According to LDA, the In$_{Ga}$ defect in MAX-phase Ti$_2$GaN (on 1 of 8 sublattice sites) has a density of states N(E) averaged over approximately E$_F$ ± 0.4 eV of 0.448 states/eV per atom.

According to r2SCAN+SOC, La substituting for Sr in SrYGa4 [I-4m2] (1 in 5) has a density of states N(E) averaged over approximately E$_F$ ± 0.4 eV of 0.509 states/eV per atom.

At the BEEF-vdW level, the Si$_{Ge}$ defect in Mn$_2$CoGe [F$\bar{4}$3m] (on 1 of 8 sublattice sites) (remark: doubtful: the run may have ended in a false, metastable or unconverged electronic or spin state) shows a density of states N(E) averaged over approximately E$_F$ ± 0.4 eV of 1.323 states/eV per atom, a spin polarization ratio near the Fermi energy of -23.86 %, a total magnetic moment per cell of 51.46 Bohr magnetons and a largest local spin magnetic moment μ$_{spin}$ of 2.858 Bohr magnetons.

At the r²SCAN level, a neutral Al interstitial in LaInAl [P31m] (27-atom cell) (remark: doubtful: the cells may differ in a second way, such as a distortion that only some of them made, so their differences needn't come from the stated change) shows a density of states N(E) averaged over approximately E$_F$ ± 0.4 eV of 0.414 states/eV per atom.

According to GGA-PBEsol, Ca$_2$Ga$_4$SnGe [Cmmm] has a density of states N(E) averaged over approximately E$_F$ ± 0.4 eV of 0.426 states/eV per atom and an excess enthalpy over a mechanical mixture of P4/mmm CaGa$_2$Sn and P4/mmm CaGa$_2$Ge of 5.785 meV/atom.

At the mBEEF level, the Zr$_{Hf}$ defect (site 1 of 3) in HfTaC$_2$ [P3m1] (on 1 of 9 sublattice sites) shows a density of states N(E) averaged over approximately E$_F$ ± 0.4 eV of 0.238 states/eV per atom.

At the GGA-PBEsol level, Ti6MoCo5 [Immm] shows a density of states N(E) averaged over approximately E$_F$ ± 0.4 eV of 0.893 states/eV per atom, a spin polarization ratio near the Fermi energy of 12.71 % and a largest local spin magnetic moment μ$_{spin}$ of 0.622 Bohr magnetons.

At the r²SCAN level, Mo$_3$Al$_4$ [I4/mmm] shows a density of states N(E) averaged over approximately E$_F$ ± 0.4 eV of 0.634 states/eV per atom.